O-site vacancy in 1:2 In:Zn amorphous oxide (cation atomic ratio), site-averaged (8 sites), O site coordinated by 2 In + 2 Zn; HSE06 (remark: a learned potential made the glass; not checked against measurements); lowest vacancy hopping barrier for a single hop in the +2 charge state: 0.47 eV